Computed values

Al₂SeO₆ (space group Pnnm) by r²SCAN+rVV10 => ΔHf -2.15 eV per atom